DFT results

C on N's site next to a vacancy of N in wurtzite AlN (P63mc) (charge +1, spin 1/2, about Cs symmetry, nucleus: Al with 3 N at 1.90 to 1.92 Å and 1 C at 1.99 Å, 5.98 Å from the atom with the most spin) was studied in hybrid DFT (HSE06) (remark: the isotropic part lacks core polarization), where its ²⁷Al Fermi contact coupling A_iso equals 28.7 MHz and its ²⁷Al anisotropic hyperfine constant b (A∥ = a + 2b) equals 3.79 MHz.
The N_O–V_O complex in alpha-Al2O3 (R-3c) (charge 0, spin 1/2, about C1 symmetry, nucleus: Al with 5 O at 1.84 to 1.94 Å, 3.39 Å from the atom with the most spin) was studied in DD-PBE0 on HSE06 geometries (remark: the isotropic part lacks core polarization), where its ²⁷Al Fermi contact coupling A_iso equals 178 MHz and its ²⁷Al anisotropic hyperfine constant b (A∥ = a + 2b) equals 14.1 MHz.